Computed values

Crystal & Symmetry & Method & Result \\
\hline
triclinic C28H28N4O2S2 & P-1 & r²SCAN + SOC & spin splitting ΔE_VB 0.00 meV; valence-band spin-splitting coefficient α 0.00 eV Å; magnitude of the conduction-band spin splitting 0.00 meV; spin-splitting parameter α of the conduction band 0.00 eV Å \\
tetragonal Mg2K2RbF7 & I4/mmm & DFT-r2SCAN & electron effective mass m* 0.61 m_e \\
tetragonal Zn2AuSrSi & I4mm & DFT-r2SCAN & gold 5d occupation number per atom 9.8; centroid of the occupied Au 5d PDOS (E_F = 0) -5.01 eV; zinc 3d occupation number per atom 10; centroid of the occupied Zn 3d PDOS (E_F = 0) -7.51 eV; silicon 3p occupation number per atom 4.0; centroid of the occupied Si 3p PDOS (E_F = 0) -2.81 eV \\
monoclinic AlZn2La2 & C2/m & DFT-r2SCAN & resistivity–mean free path product along the worst axis 32.7 ×10⁻¹⁶ Ω m² \\
monoclinic Cr2ScAgO7 & C2 & r²SCAN+U & principal EFG component V_zz at the Cr site -5.78 ×10²¹ V/m²; asymmetry parameter η of the Cr EFG tensor 0.32; size of the Cr NMR quadrupolar coupling C_Q 21.0 MHz; position of the highest-frequency peak in the chromium NQR spectrum 10.7 MHz \\
Ag5InSn & P4/mmm & DFT-r2SCAN & total DOS at the Fermi energy calculated with SOC 0.34 per eV per atom \\
hexagonal NiCaO3 & P63/mmc & DFT-HSE06 & calculated direct band gap 3.12 eV; calculated E_g (with SOC) 2.85 eV \\
trigonal Ti3SeBr4Cl3 & P3 & r²SCAN+U+rVV10 & effective mass of holes in the a–b plane 6.5 m_e; m_h* along c 8.7 m_e \\
trigonal Ga2InPd2Sc & P-3m1 & DFT-r2SCAN & optical absorption per unit volume of a small spherical particle in water between 400 and 700 nm 21 μm²/μm³; optical absorption per unit volume of a small spherical particle in water between 700 and 1350 nm 5.3 μm²/μm³ \\
hexagonal NiMgP & P-62m & DFT-r2SCAN & distance between the nearest nickel and phosphorus atoms 2.37 Å; distance between the nearest magnesium and phosphorus atoms 2.58 Å \\
cubic RhAgCs2Br6 & Fm-3m & r²SCAN+rVV10 & electron DOS effective mass 0.72 m_e; effective density of states in the conduction band at room temperature 1.5e+19 cm^-3; energy of the next conduction band above the lowest one 1.90 eV; m_h 3.6 m_e; hole density-of-states effective mass 13 m_e; effective density of states in the valence band at room temperature 1.2e+21 cm^-3 \\
orthorhombic La2GeSe & Pmmn & r²SCAN+rVV10 & electronic density of states at the Fermi level N(E_F) 0.15 per eV per atom \\
monoclinic Bi3AcS6 & P21/m & r²SCAN+rVV10 & sulfur 3p occupation number per atom 4.7; VBM-referenced center of mass of the occupied S 3p partial DOS -2.08 eV \\
Mg2PbBi2 & P-3m1 & r²SCAN+rVV10 & distance between the nearest magnesium and bismuth atoms 2.94 Å; distance between the nearest lead and bismuth atoms 3.35 Å \\
tetragonal In5Zr4Sc & P4/mmm & DFT-r2SCAN & ω_p 4.45 eV; rms Fermi velocity ⟨v_F²⟩^(1/2) 5.40 ×10⁵ m/s; ρλ 14.2 ×10⁻¹⁶ Ω m²; lowest plasma frequency ω_p 3.01 eV; maximum plasma energy ħω_p 5.02 eV; resistivity × MFP along the best axis 11.3 ×10⁻¹⁶ Ω m² \\
monoclinic Ga3CuLa3 & C2/m & DFT-r2SCAN & gallium 4s occupation number per atom 1.1; centroid of the occupied Ga 4s PDOS (E_F = 0) -6.01 eV; gallium 4p occupation number per atom 2.2; centroid of the occupied Ga 4p PDOS (E_F = 0) -1.58 eV \\